Crystal  Symmetry  System  Functional  Remark  Result
KNaTl2Cl4  P2/m  lattice parameters set to KNaTl2Br4 values  DFT (r2SCAN)  -  lowest optical phonon at the zone centre (negative if imaginary) -34.20 cm⁻¹; mean electronic relative permittivity 2.852; long-wavelength refractive index (mean over directions) 1.689
AgBrCl  P21/m  uniaxial [010] strain of +1%  GFN1-xTB (tight binding)  doubtful: it relaxed to a cell whose proportions differ from the given one's by over 8%  lowest optical phonon at the zone centre (negative if imaginary) 26.60 cm⁻¹
MoV2N  P4/nmm  -  DFT (r2SCAN)  -  lowest optical phonon at the zone centre (negative if imaginary) 97.26 cm⁻¹
PtCo3  Pm-3m  -  PET-OMat-S (machine-learned potential)  -  lowest optical phonon at the zone centre (negative if imaginary) 109.9 cm⁻¹
CsRbMg3SiAs4  P2  applied [010]–[100] shear of +3%  DFT (PBEsol)  -  lowest optical phonon at the zone centre (negative if imaginary) 41.29 cm⁻¹
LaMo2Si2C  P4/mmm  -  hybrid DFT (HSE06)  -  lowest optical phonon at the zone centre (negative if imaginary) 130.9 cm⁻¹
MoPt2Zn  P4/mmm  -  PET-OMat-S (machine-learned potential)  -  lowest optical phonon at the zone centre (negative if imaginary) 88.01 cm⁻¹
CuZnGe  F-43m  -  DFT (PBEsol)  -  lowest optical phonon at the zone centre (negative if imaginary) 149.6 cm⁻¹; electron-phonon coupling constant λ 0.465; electrons' mean free path at 300 K 11.71 nm
Ti4IrZn  P4/mmm  -  PET-OMat-S (machine-learned potential)  -  lowest optical phonon at the zone centre (negative if imaginary) 104.1 cm⁻¹
Rb2BaCd2O4  C2/m  -  DFT (PBEsol)  -  lowest optical phonon at the zone centre (negative if imaginary) 56.94 cm⁻¹; mean electronic relative permittivity 3.887; long-wavelength refractive index (mean over directions) 1.972
HgGaBr4  P-1  -  rVV10  -  lowest optical phonon at the zone centre (negative if imaginary) 21.60 cm⁻¹
In2AlAs2Sb  P3m1  -  hybrid DFT (HSE06)  -  lowest optical phonon at the zone centre (negative if imaginary) 38.69 cm⁻¹
CdI2-type HfSe2  -  uniaxial [11-20] strain of -1.6%  rev-vdW-DF2  -  lowest optical phonon at the zone centre (negative if imaginary) 92.71 cm⁻¹
Co2HfSi2  I4/mmm  applied [100]–[001] shear of +1.2%  HISS  -  lowest optical phonon at the zone centre (negative if imaginary) 143.5 cm⁻¹
Cs2SnCl4Br2  I4/mmm  -  PET-MAD-S 1.6 (machine-learned potential)  -  lowest optical phonon at the zone centre (negative if imaginary) 37.26 cm⁻¹
Co2FeSi  Fm-3m  (001) plane strained biaxially by +0.75%  hybrid DFT (HSE06)  -  lowest optical phonon at the zone centre (negative if imaginary) 247.7 cm⁻¹
Nb8Ag  I4/mmm  (001) plane strained biaxially by +1%  DFT (r2SCAN)  -  lowest optical phonon at the zone centre (negative if imaginary) 99.49 cm⁻¹
CsVI6  C2/m  -  DFT (PBEsol)  -  lowest optical phonon at the zone centre (negative if imaginary) 23.35 cm⁻¹
ZnO2  Pa-3  -4.5% biaxial strain in (001), no Poisson relaxation  DFT (r2SCAN)  -  lowest optical phonon at the zone centre (negative if imaginary) 119.1 cm⁻¹; mean electronic relative permittivity 3.784; long-wavelength refractive index (mean over directions) 1.945
HfTiN2O  I4mm  -  DFT (PBEsol)  -  lowest optical phonon at the zone centre (negative if imaginary) 174.6 cm⁻¹
AgHSe  Aem2  -  rVV10  -  lowest optical phonon at the zone centre (negative if imaginary) 47.27 cm⁻¹
TaNiCuSi2  I-4m2  -  hybrid DFT (HSE06)  -  lowest optical phonon at the zone centre (negative if imaginary) 142.9 cm⁻¹
TlAlPAs  P-4m2  -  PET-OMAD-S (machine-learned potential)  -  lowest optical phonon at the zone centre (negative if imaginary) 34.63 cm⁻¹
RbCdP  P63/mmc  -  PET-OMAD-S (machine-learned potential)  -  lowest optical phonon at the zone centre (negative if imaginary) 44.52 cm⁻¹; mean lattice thermal conductivity at 300 K 1.634 W/(m K); lattice thermal conductivity across the c axis at 300 K 1.954 W/(m K); lattice thermal conductivity along the c axis at 300 K 0.992 W/(m K); mean lattice thermal conductivity at 300 K with a single isotope of each element 1.648 W/(m K)